Simulation summary

RuCl2(CO)3* → RuCl(CO)3* + Cl* on Ru(0001) precovered with 3.9 Cl/nm², A = 1.02 nm² | harmonic transition-state theory on rev-vdW-DF2 (remark: this method missed its lab check on clean surfaces' barriers; any barrier to entering the layer is left out; may be too fast, as any rise to the separated fragments isn't counted) | log10 of the reaction probability per collision from the gas (300 °C, if the layer doesn't block it) 0.0
SiCl<sub>3</sub>OH* splitting into SiCl<sub>3</sub>* and OH* on the (112) facet of tetragonal WSi<sub>2</sub>, Si-terminated, with 12.9 O per nm² preadsorbed, 1.24 nm² of surface per periodic cell | harmonic transition-state theory on rev-vdW-DF2 (remark: this method missed its lab check on clean surfaces' barriers; the surface itself rearranges; may include a further rebuilding of the surface; only an estimate, as no saddle converged) | log10 of the reaction probability per collision from the gas (300 °C, if the layer doesn't block it) -11.5
the reaction CO* → C* + O* on Al/Co-terminated CoAl(110) precovered with 6.6 CO per nm², 0.91 nm² cell | harmonic transition-state theory on r2SCAN+rVV10//rev-vdW-DF2 (remark: the same calculation in rev-vdW-DF2 missed its lab check on clean surfaces' barriers; the layer rearranges into a higher form than its reference, and a lower one may exist; any barrier to entering the layer is left out; the slab's lower magnetic state isn't used) | log10 of the reaction probability per collision from the gas (300 °C, if the layer doesn't block it) -1.8
reaction CoCp(CO)2* → Co(cyclo[CCHCHCHCH])(CO)2* + H* on Si-terminated CoSi2(111) precovered with 3.4 (Cp) per nm², 1.49 nm² of surface per periodic cell | harmonic transition-state theory on RPBE//rev-vdW-DF2 (remark: the barrier may be far too high, as the path may not begin at the reactant's lowest pose; the surface itself rearranges; the layer rearranges into a higher form than its reference, and a lower one may exist; the search may have missed a lower arrangement of the layer; may be too fast, as any rise to the separated fragments isn't counted) | log10 of the reaction probability per collision from the gas (300 °C, if the layer doesn't block it) -40.8
H-abstraction step of adsorbed Mo((CH<sub>3</sub>)<sub>3</sub>CN)2(N(CH<sub>3</sub>)<sub>2</sub>)2 on Mo(321) at an O areal density of 7.8 nm⁻², yielding Mo(CH<sub>3</sub>C(CH<sub>2</sub>)(CH<sub>3</sub>)N)((CH<sub>3</sub>)<sub>3</sub>CN)(N(CH<sub>3</sub>)<sub>2</sub>)2* and H*, 1.67 nm² of surface per periodic cell | harmonic transition-state theory on rev-vdW-DF2 (remark: this method missed its lab check on clean surfaces' barriers; the layer rearranges into a higher form than its reference, and a lower one may exist; may be too fast, as any rise to the separated fragments isn't counted) | log10 of the reaction probability per collision from the gas (300 °C, if the layer doesn't block it) 0.0
H<sub>2</sub>O<sub>2</sub>(ads) → OOH(ads) + H(ads) on Rh(111) with 1.3 nm⁻² of preadsorbed hexafluoroacetylacetonate, 1.57 nm² cell, hfac: hexafluoroacetylacetonate | harmonic transition-state theory on r2SCAN+rVV10//rev-vdW-DF2 (remark: the same calculation in rev-vdW-DF2 missed its lab check on clean surfaces' barriers; any barrier to entering the layer is left out; only an estimate, as no saddle converged; the slab's lower magnetic state isn't used; may be too fast, as any rise to the separated fragments isn't counted; a reactant or product has no intact minimum) | log10 of the reaction probability per collision from the gas (300 °C, if the layer doesn't block it) -0.5
the reaction CH3CH(CH3)OH* → CH3CH(CH3)O* + H* on Ir(111) precovered with 1.9 (MeCp) per nm², 1.61 nm² cell | harmonic transition-state theory on rev-vdW-DF2 (remark: this method missed its lab check on clean surfaces' barriers; any barrier to entering the layer is left out; may be too fast, as any rise to the separated fragments isn't counted) | log10 of the reaction probability per collision from the gas (300 °C, if the layer doesn't block it) -3.0
dissociation of adsorbed TaI<sub>5</sub> into TaI<sub>4</sub>* and I* on Si-terminated TaSi<sub>2</sub>(10-12) bearing 6.5 CH<sub>3</sub> per nm², 1.53 nm² of surface per periodic cell | harmonic transition-state theory on optB88-vdW//rev-vdW-DF2 (remark: the same calculation in rev-vdW-DF2 missed its lab check on clean surfaces' barriers; the surface itself rearranges; any barrier to entering the layer is left out; may be too fast, as any rise to the separated fragments isn't counted) | log10 of the reaction probability per collision from the gas (300 °C, if the layer doesn't block it) 0.0